Simulation summary

Formula & System & Functional & Remark & Result \\
\hline
the reaction Al(CH2CHCH2)I2* → AlI2* + CH2CHCH2* on Al-terminated Ni2Al3(10-11) & - & harmonic transition-state theory on optB88-vdW//rev-vdW-DF2 & the same calculation in rev-vdW-DF2 missed its lab check on barriers; the barrier may be too low, as DFT didn't follow the whole path & 200 °C forward rate constant, log10(k/s⁻¹) 4.6; 300 °C forward rate constant, log10(k/s⁻¹) 6.0; 400 °C forward rate constant, log10(k/s⁻¹) 7.0; log10 of the reverse rate coefficient in s⁻¹ per surface site at 300 °C, for unit coverages of the reacting species 5.0; reactive sticking coefficient at 300 °C (log10) 0.0 \\
(CH$_{3}$)$_{3}$CNH$_{2}$* → CH$_{3}$C(CH$_{2}$)(CH$_{3}$)NH$_{2}$* + H*, Ir(111), 2.5 Me-amd nm⁻² precoverage & 1.61 nm² cell, Me-amd: N,N'-dimethylacetamidinate & harmonic transition-state theory on r2SCAN+rVV10//rev-vdW-DF2 & the same calculation in rev-vdW-DF2 missed its lab check on clean surfaces' barriers; may be too fast, as any rise to the separated fragments isn't counted & 200 °C forward rate constant, log10(k/s⁻¹) 6.2; 300 °C forward rate constant, log10(k/s⁻¹) 7.3; 400 °C forward rate constant, log10(k/s⁻¹) 8.1 \\